First-principles data

NixMg1−xWO4 (x = 0.5) (space group P2/c), randomly substituted solid solution by HSE -> calculated band gap 4.31 eV
AgGaxIn1−xO2 (x = 0.5) (space group R-3m), randomly substituted solid solution by HSE -> calculated band gap 1.76 eV